slab of Si(111) whose top-layer atoms are each capped with one F, etch step (*Si)SiF3 + Cl2(g) → *SiCl + SiClF3(g) (Cl2 breaking the last Si-Si back bond; once the site has reacted with 2 F2), 1.15 nm² cell
functional: HSE06-D3(BJ)//r2SCAN+rVV10
remark: not checked against measurements; an adsorbed atom starts beneath the surface; may include the relief of strain in an etched pit
ΔE_rxn with reactants and products at infinite separation: -3.37 eV

otherwise clean GaN(10-10), strained by −1.5% in its plane, reaction CH3* + H* → CH4(g) (recombinative desorption) at two bonded surface atoms (Ga-CH3 and N-H), 1.28 nm² cell
functional: HSE06-D3(BJ)//r2SCAN+rVV10
remark: not checked against measurements
ΔE to the non-interacting products (reaction energy): 1.79 eV
reaction energy with products still adsorbed: 1.48 eV
energy needed to release the adsorbed product into the gas phase: 0.31 eV

the reaction CHC(O)CHC(CH)O* + O* → CHC(O)CC(CH)O* + OH* on Ir(100)
functional: optB88-vdW//rev-vdW-DF2
remark: not checked against measurements
reaction energy relative to isolated adsorbed species, without coadsorbate interactions: -0.45 eV

otherwise clean GaAs(110) surface, reaction C2H5* + H* → C2H6(g) (recombinative desorption) at two top atoms that face each other across a trough (Ga-C2H5 and As-H), 1.35 nm² cell
functional: RPBE//r2SCAN+rVV10
remark: not checked against measurements
ΔE to the non-interacting products (reaction energy): -1.17 eV
reaction energy with products still adsorbed: -0.98 eV
energy needed to release the adsorbed product into the gas phase: -0.19 eV

CHCHCCO* dissociation into CHCHC* and CO* on Rh(100)
functional: optB88-vdW//rev-vdW-DF2
remark: not checked against measurements
reaction energy relative to isolated adsorbed species, without coadsorbate interactions: -0.52 eV

HI(ads) → H(ads) + I(ads) over Ru(0001) at 6.9 nm⁻² CH3 precoverage, 1.02 nm² cell
functional: RPBE//rev-vdW-DF2
remark: not checked against measurements
reaction energy relative to isolated adsorbed species, without coadsorbate interactions: -1.49 eV

the reaction SiH2Cl2* → SiHCl2* + H* on Si-terminated NiSi2(111) precovered with 5.2 CH2CHCH2 per nm², 1.15 nm² cell
functional: r2SCAN+rVV10//rev-vdW-DF2
remark: not checked against measurements; the surface itself rearranges; the layer has a lower arrangement that the search missed; the search may have missed a lower arrangement of the layer
reaction energy relative to isolated adsorbed species, without coadsorbate interactions: -0.31 eV

reaction Ti(CH3)2Cp2* → Ti(CH2)(CH3)Cp2* + H* on N/Ti-terminated TiN(100)
functional: RPBE//rev-vdW-DF2
remark: this method puts whole depositions too far uphill
reaction energy relative to isolated adsorbed species, without coadsorbate interactions: 1.15 eV

a-CaMgSi2O6, reaction Mg-O + HF → Mg-F + H-O of one molecule with one Mg-O bond, at one 1.92 Å bond picked for a low transition state, with the attacked Mg bonded to 5 O, and the leaving O to 1 Si, 1 Mg and 1 Ca at angles of 119° and 131° to the bond
functional: r2SCAN+rVV10
remark: this method missed its lab check on reaction energies; a learned potential made the glass; other bonds change too; the search is unsure in glasses with a metal; the molecule falls apart with no barrier; the attacked bond doesn't fully break
energy of reaction from the separated gas molecule and glass, negative when energetically favored: -1.60 eV

hydroxylated anatase TiO2(001) with 4.7×10¹⁴ cm⁻² terminal OH groups, reaction O-H* + SiH2Cl2 → O-SiH2Cl* + HCl (first ligand exchange), 1.28 nm² cell
functional: rev-vdW-DF2//r2SCAN+rVV10
remark: not checked against measurements
E(separated products, best site found) − E(separated reactants): -0.27 eV

reaction Cu(hfac)(cod)* → Cu(CF3C(O)CC(CF3)O)(cod)* + H* on Al/Cu-terminated η2-CuAl(001) (axes b < c < a), cod: 1,5-cyclooctadiene, hfac: hexafluoroacetylacetonate
functional: RPBE//rev-vdW-DF2
remark: this method puts whole depositions too far uphill; an adsorbed state has a lower form, perhaps behind a barrier
reaction energy relative to isolated adsorbed species, without coadsorbate interactions: 0.67 eV

elementary step SiH3SiHSiH3* + * → SiH3SiH* + SiH3* on Si-terminated Mo5Si3(110)
functional: optB88-vdW//rev-vdW-DF2
remark: not checked against measurements
reaction energy relative to isolated adsorbed species, without coadsorbate interactions: -0.97 eV

Ge(110) whose top-layer Ge atoms each carry one H, etch step (*Ge)(*GeH)GeBr2 + Br2(g) → (*Ge)GeBr3 + *GeHBr (Br2 breaking the Ge-Ge chain bond; once the site has reacted with 1 HBr), 1.36 nm² cell
functional: rev-vdW-DF2//r2SCAN+rVV10
remark: not checked against measurements; other bonds change too
reaction energy referenced to the separated reactants: -2.01 eV

α-cristobalite SiO2(101) with 4.9 single silanols per nm², reaction O-H* + O-Mg(C5H5)* → (O)2Mg* + CpH (later ligand exchange; following O-H* + MgCp2 → O-Mg(C5H5)* + CpH; the grafted Mg is bonded to one O and one OH of the surface), 1.63 nm² cell
functional: rev-vdW-DF2//r2SCAN+rVV10
remark: not checked against measurements; may be largely strain
E(separated products) − E(initial state): 0.67 eV
ΔE_rxn to the adsorbed products, prior to product desorption: -0.17 eV
energy change on desorption of the product molecule (adsorbed → gas): 0.85 eV

SiH2I2* → SiH2I* + I* on the Si-terminated Mo3Si(110) surface with 3.7 N(CH3)2/nm² preadsorbed, 1.35 nm² cell
functional: RPBE//rev-vdW-DF2
remark: not checked against measurements; the layer rearranges into a higher form than its reference, and a lower one may exist; the search may have missed a lower arrangement of the layer
reaction energy relative to isolated adsorbed species, without coadsorbate interactions: -0.81 eV

reaction C2H4* → 2 CH2* on Al-terminated D023-ZrAl3(110)
functional: RPBE//rev-vdW-DF2
remark: not checked against measurements
reaction energy relative to isolated adsorbed species, without coadsorbate interactions: -0.53 eV

reaction Al(dmap)Cl2* → Al(dmap)Cl* + Cl* on Al-terminated NiAl(100), dmap: 1-dimethylamino-2-propoxide
functional: RPBE//rev-vdW-DF2
remark: this method puts whole depositions too far uphill
reaction energy relative to isolated adsorbed species, without coadsorbate interactions: -0.26 eV

amorphous TiSi2O6, reaction Si-O + NH3 → Si-NH2 + H-O of one molecule with one Si-O bond, at one 1.66 Å bond picked for a low transition state, with the attacked Si bonded to 4 O, and the leaving O to 1 Si and 1 Ti at an angle of 142° to the bond
functional: r2SCAN on r2SCAN+rVV10 geometries
remark: the same calculation in r2SCAN+rVV10 missed its lab check on reaction energies; a learned potential made the glass; other bonds change too; the search is unsure in glasses with a metal; counted from a lower form of the glass
energy of reaction from the separated gas molecule and glass, negative when energetically favored: 0.01 eV

Hf(NH2)F2(ad) → Hf(HF)(NH)F(ad) on HfN(100) (Hf/N-terminated)
functional: r2SCAN+rVV10//rev-vdW-DF2
remark: this method puts whole depositions too far uphill
reaction energy relative to isolated adsorbed species, without coadsorbate interactions: 2.16 eV

a-La2Si2O7, reaction La-O + CH3OH → La-OCH3 + H-O of one molecule with one La-O bond, at one 2.16 Å bond picked for a low transition state and for a low product, with the attacked La bonded to 6 O, and the leaving O to 3 La at angles of 127° and 138° to the bond
functional: rev-vdW-DF2 on r2SCAN+rVV10 geometries
remark: the same calculation in r2SCAN+rVV10 missed its lab check on reaction energies; a learned potential made the glass; other bonds change too; the search is unsure in glasses with a metal; the attacked bond doesn't fully break
energy of reaction from the separated gas molecule and glass, negative when energetically favored: -0.92 eV

otherwise clean InP(110) surface, reaction Ga(C2H5)2* → GaC2H5* + H* + C2H4(g) (β-hydride elimination; the group's β H atom goes to a surface In atom that is bonded to its site) at two bonded surface atoms (In-H and P-Ga(C2H5)2), 1.47 nm² cell
functional: r2SCAN+rVV10
remark: not checked against measurements
ΔE to the non-interacting products (reaction energy): 1.94 eV
reaction energy with products still adsorbed: 1.58 eV
energy needed to release the adsorbed product into the gas phase: 0.35 eV

Si0.5Ge0.5(100)-2×1 with one F saturating the dangling bond of each dimer atom, etch step (*GeF)(*Si)2SiF + F2(g) → (*Si)2SiF2 + *GeF2 (F2 breaking the Si-Ge dimer bond), at the Si that starts bonded to F at 1.59, Si at 2.35, Si at 2.35 and Ge at 2.47 Å, whose 2.47 Å bond breaks, 1.22 nm² cell
functional: HSE06-D3(BJ)//r2SCAN+rVV10
remark: not checked against measurements; one random arrangement of the alloy
ΔE_rxn from isolated reactants to product: -7.46 eV

RuAl(110) with 6.0 Cl per nm² on its terrace, etch step *RuCl + *Cl → RuCl2(g) (the Ru is an adatom, and takes Cl from the terrace), 1.00 nm² cell
functional: RPBE//r2SCAN+rVV10
remark: not checked against measurements; its electronic state is in doubt; r2SCAN+rVV10's magnetism here may be an artefact
ΔE_rxn (to adsorbed products): 0.22 eV
E(adsorbed product, lowest form found) − E(reactant state): 0.05 eV

cyclo[CCHCH2CHCCHCH2CH]* → cyclo[CCCH2CHCCHCH2CH]* + H* on Pt(111)
functional: RPBE//rev-vdW-DF2
remark: not checked against measurements
reaction energy relative to isolated adsorbed species, without coadsorbate interactions: 0.33 eV

the reaction CHNH2* → NH2* + CH* on Sc/Si-terminated ScSi(010) (axes c < a < b)
functional: RPBE//rev-vdW-DF2
remark: not checked against measurements
reaction energy relative to isolated adsorbed species, without coadsorbate interactions: -1.48 eV

Al(C2H5)3I* → Al(C2H5)3* + I* step on the (101) face of Al/Cu-terminated θ-CuAl2
functional: r2SCAN+rVV10//rev-vdW-DF2
remark: this method puts whole depositions too far uphill
reaction energy relative to isolated adsorbed species, without coadsorbate interactions: -0.59 eV

elementary step *Si(CH3)3(OC(CH3)(CHC(CH3)(O))) → *Si(CH3)2(OC(CH3)(CHC(CH3)(O))) + *CH3 over Co(0001)
functional: RPBE//rev-vdW-DF2
remark: not checked against measurements
reaction energy relative to isolated adsorbed species, without coadsorbate interactions: 0.16 eV

the reaction CNH* → NH* + C* on Si-terminated HfSi(210) (axes b < c < a)
functional: RPBE//rev-vdW-DF2
remark: not checked against measurements; the surface itself rearranges
reaction energy relative to isolated adsorbed species, without coadsorbate interactions: -0.46 eV

elementary step SiH3SiH* → SiH3* + SiH* over Mo/Si-terminated MoSi2(110) (tetragonal phase)
functional: r2SCAN+rVV10//rev-vdW-DF2
remark: not checked against measurements
reaction energy relative to isolated adsorbed species, without coadsorbate interactions: 0.12 eV

clean tantalum (110) surface, reaction SiCl4 → SiCl3* + Cl* (dissociative adsorption), 1.23 nm² cell
functional: RPBE//r2SCAN+rVV10
remark: not checked against measurements; other bonds change too
energy of reaction, from isolated reactants to product: -4.92 eV

HCl* → Cl* + H*, NiSi(111), Ni/Si-terminated, 6.9 Cl·nm⁻² pre-adsorbed, 1.16 nm² cell
functional: rev-vdW-DF2
remark: not checked against measurements; the layer rearranges into a higher form than its reference, and a lower one may exist
reaction energy relative to isolated adsorbed species, without coadsorbate interactions: -0.42 eV

*N2H4 → *NH2NH + *H on (CH3)3CN*-precovered Mo(110), 2.9 (CH3)3CN* nm⁻², 1.75 nm² cell
functional: optB88-vdW//rev-vdW-DF2
remark: not checked against measurements
reaction energy relative to isolated adsorbed species, without coadsorbate interactions: -1.49 eV